Q: What does r2SCAN with HSE06 band edges give for Tb deposited on GaP(001) (remark: this method failed a lab check: a barrier's change between two contacts on one III–V crystal; this method failed a lab check: a barrier's change between two nitrides or other such compounds on Si or Ge; 4f levels left out)?
A: The electron barrier is 1.20 eV and the hole barrier is 1.03 eV.

Task: estimate the r2SCAN+rVV10 with HSE06 band edges result for cubic ScSe(100)/antifluorite Na2O(111) (remark: this method failed a lab check: a barrier's change between two metals on one substrate).
Answer: electron barrier 1.09 eV and hole barrier 2.50 eV

Task: estimate the r2SCAN+rVV10 with HSE06 band edges result for orthorhombic Mo2C(010)/TiO2(101) (I4_1/amd) (remark: this method failed a lab check: a barrier's change between two metals on one substrate).
Answer: electron barrier 0.216 eV and hole barrier 3.38 eV

Q: What does r2SCAN+rVV10 with HSE06 band edges give for P6/mmm YCu5(10-10) on P42/mnm SnO2(100) (remark: this method failed a lab check: a barrier's change between two metals on one substrate)?
A: The electron barrier is -0.297 eV and the hole barrier is 3.15 eV.

Task: estimate the r2SCAN+rVV10 with HSE06 band edges result for hexagonal Co(10-11)/rhombohedral Ba3As2O8(01-12) (remark: this method failed a lab check: a barrier's change between two metals on one substrate).
Answer: electron barrier 2.07 eV and hole barrier 4.20 eV

Q: What does r2SCAN with HSE06 band edges give for Ti5Ge3 on InGaAs2(001) (remark: this method failed a lab check: a barrier's change between two contacts on one III–V crystal; this method failed a lab check: a barrier's change between two nitrides or other such compounds on Si or Ge)?
A: The electron barrier is 0.0688 eV and the hole barrier is 0.450 eV.

Task: estimate the r2SCAN+rVV10 with HSE06 band edges result for fcc Al(100)/cubic BeSe(110) (remark: this method failed a lab check: a barrier's change between two metals on one substrate).
Answer: electron barrier 1.36 eV and hole barrier 1.97 eV

Task: estimate the r2SCAN+rVV10 with HSE06 band edges result for fcc Au(110)/trirutile Bi2MgO6(110) (remark: this method failed a lab check: a barrier's change between two metals on one substrate).
Answer: electron barrier -0.865 eV and hole barrier 1.93 eV